Calculated properties

DFT-HSE06 predicts that rock-salt MgSe (Fm-3m) (carriers: both) has a smallest principal electron effective mass (HSE06) of 0.29 m_0, a HSE06 electron effective mass along the heaviest direction of 0.29 m_0, an assured DOS mass m<sub>d</sub>* for electrons from HSE06 of 0.62 m_0, a HSE06 conduction-band complexity factor of 3.1, an assured electron Fermi-surface complexity factor N<sub>v</sub>*K* at the HSE06 level of 3.1 and a minimum same-k energy spacing from the lowest conduction band to the next near the conduction band minimum in HSE06 of 2.1 eV. DFT-HSE06 predicts that BaSi4O9 (Ama2) (carriers: electrons) has a smallest principal electron effective mass (HSE06) of 0.50 m_0, a HSE06 electron effective mass along the heaviest direction of 0.52 m_0, an assured DOS mass m<sub>d</sub>* for electrons from HSE06 of 0.50 m_0, a HSE06 conduction-band complexity factor of 1, an assured electron Fermi-surface complexity factor N<sub>v</sub>*K* at the HSE06 level of 1 and a minimum same-k energy spacing from the lowest conduction band to the next near the conduction band minimum in HSE06 of 1.15 eV. DFT-HSE06 predicts that Be<sub>2</sub>GeO<sub>18</sub>Si<sub>7</sub> (P1) (carriers: electrons) has a smallest principal electron effective mass (HSE06) of 0.55 m_0, a HSE06 electron effective mass along the heaviest direction of 0.83 m_0, an assured DOS mass m<sub>d</sub>* for electrons from HSE06 of 0.61 m_0, a HSE06 conduction-band complexity factor of 1, an assured electron Fermi-surface complexity factor N<sub>v</sub>*K* at the HSE06 level of 1 and a minimum same-k energy spacing from the lowest conduction band to the next near the conduction band minimum in HSE06 of 0.96 eV. DFT-HSE06 predicts that O<sub>4</sub>PoTe (Pca2<sub>1</sub>) (carriers: electrons) has a smallest principal electron effective mass (HSE06) of 0.37 m_0, a HSE06 electron effective mass along the heaviest direction of 1.07 m_0, an assured DOS mass m<sub>d</sub>* for electrons from HSE06 of 0.60 m_0, a HSE06 conduction-band complexity factor of 1.1, an assured electron Fermi-surface complexity factor N<sub>v</sub>*K* at the HSE06 level of 1.1 and a minimum same-k energy spacing from the lowest conduction band to the next near the conduction band minimum in HSE06 of 0.47 eV. DFT-HSE06 gives AlLuTe<sub>3</sub> (Cmc2<sub>1</sub>) (carriers: electrons) a smallest principal electron effective mass (HSE06) of 0.17 m_0, a HSE06 electron effective mass along the heaviest direction of 28.3 m_0, an assured DOS mass m<sub>d</sub>* for electrons from HSE06 of 0.97 m_0, a HSE06 conduction-band complexity factor of 3.5, an assured electron Fermi-surface complexity factor N<sub>v</sub>*K* at the HSE06 level of 3.5 and a minimum same-k energy spacing from the lowest conduction band to the next near the conduction band minimum in HSE06 of 0.29 eV. DFT-HSE06 gives BaF<sub>2</sub>Ga<sub>2</sub>Ge<sub>2</sub>Mg<sub>2</sub>O<sub>10</sub>Zn (C2) (carriers: electrons) a smallest principal electron effective mass (HSE06) of 0.40 m_0, a HSE06 electron effective mass along the heaviest direction of 0.43 m_0, an assured DOS mass m<sub>d</sub>* for electrons from HSE06 of 0.41 m_0, a HSE06 conduction-band complexity factor of 1, an assured electron Fermi-surface complexity factor N<sub>v</sub>*K* at the HSE06 level of 1 and a minimum same-k energy spacing from the lowest conduction band to the next near the conduction band minimum in HSE06 of 1.46 eV. DFT-HSE06 predicts that Ba<sub>3</sub>OSi (Pnma) (carriers: electrons) has a smallest principal electron effective mass (HSE06) of 0.23 m_0, a HSE06 electron effective mass along the heaviest direction of 0.86 m_0, an assured DOS mass m<sub>d</sub>* for electrons from HSE06 of 0.40 m_0, a HSE06 conduction-band complexity factor of 1, an assured electron Fermi-surface complexity factor N<sub>v</sub>*K* at the HSE06 level of 1 and a minimum same-k energy spacing from the lowest conduction band to the next near the conduction band minimum in HSE06 of 0.13 eV. DFT-HSE06 predicts that BeO<sub>9</sub>Si<sub>4</sub> (C2) (carriers: electrons) has a smallest principal electron effective mass (HSE06) of 0.49 m_0, a HSE06 electron effective mass along the heaviest direction of 0.52 m_0, an assured DOS mass m<sub>d</sub>* for electrons from HSE06 of 0.50 m_0, a HSE06 conduction-band complexity factor of 1, an assured electron Fermi-surface complexity factor N<sub>v</sub>*K* at the HSE06 level of 1 and a minimum same-k energy spacing from the lowest conduction band to the next near the conduction band minimum in HSE06 of 0.84 eV. DFT-HSE06 predicts that Ag8PbMg16CdGa6S32 (P-42m) (carriers: electrons) has a smallest principal electron effective mass (HSE06) of 1.61 m_0, a HSE06 electron effective mass along the heaviest direction of 1.94 m_0, an assured DOS mass m<sub>d</sub>* for electrons from HSE06 of 1.05 m_0, a HSE06 conduction-band complexity factor of 0.6, an assured electron Fermi-surface complexity factor N<sub>v</sub>*K* at the HSE06 level of 0.4 and a minimum same-k energy spacing from the lowest conduction band to the next near the conduction band minimum in HSE06 of 1.42 eV. DFT-HSE06 gives Sr3Sn2O7 (Cmc21) (carriers: electrons) a smallest principal electron effective mass (HSE06) of 0.34 m_0, a HSE06 electron effective mass along the heaviest direction of 0.54 m_0, an assured DOS mass m<sub>d</sub>* for electrons from HSE06 of 0.40 m_0, a HSE06 conduction-band complexity factor of 1, an assured electron Fermi-surface complexity factor N<sub>v</sub>*K* at the HSE06 level of 1 and a minimum same-k energy spacing from the lowest conduction band to the next near the conduction band minimum in HSE06 of 1.8 eV. DFT-HSE06 gives beta-TeO2 (Pbca) (carriers: electrons) a smallest principal electron effective mass (HSE06) of 0.31 m_0, a HSE06 electron effective mass along the heaviest direction of 1.00 m_0, an assured DOS mass m<sub>d</sub>* for electrons from HSE06 of 0.57 m_0, a HSE06 conduction-band complexity factor of 1.2, an assured electron Fermi-surface complexity factor N<sub>v</sub>*K* at the HSE06 level of 1.2 and a minimum same-k energy spacing from the lowest conduction band to the next near the conduction band minimum in HSE06 of 0.48 eV. DFT-HSE06 gives strontium dialuminate (C2/c) (carriers: electrons) a smallest principal electron effective mass (HSE06) of 0.42 m_0, a HSE06 electron effective mass along the heaviest direction of 0.45 m_0, an assured DOS mass m<sub>d</sub>* for electrons from HSE06 of 0.43 m_0, a HSE06 conduction-band complexity factor of 1, an assured electron Fermi-surface complexity factor N<sub>v</sub>*K* at the HSE06 level of 1 and a minimum same-k energy spacing from the lowest conduction band to the next near the conduction band minimum in HSE06 of 2.46 eV.